Simulation summary

Formula	Symmetry	System	Functional	Result
triclinic C4H5N3O2	P1	uniaxial [100] strain of +3%	r2SCAN+D3(BJ)	direction-averaged hole mass mh (harmonic mean) 1.453 m_e; strain energy -0.019 meV atom⁻¹; uniaxial stress (+ tensile, − compressive) -0.059 GPa
orthorhombic C6H15Cl3CuN2O	Pna2_1	pressure: 1 GPa	r2SCAN+D3(BJ)	frequency of the lowest Γ-point optical mode (negative values denote imaginary frequencies) 38.91 cm^-1
Ti2WRuN4	P-6m2	-	SevenNet-l3i5 (machine-learned potential)	ΔEf -0.68 eV atom⁻¹
GaAl2P3	P3m1	+0.8% uniaxial strain along [0001]	MACE-MPA-0 (machine-learned potential)	strain energy 0.602 meV atom⁻¹; uniaxial stress (+ tensile, − compressive) 1.160 GPa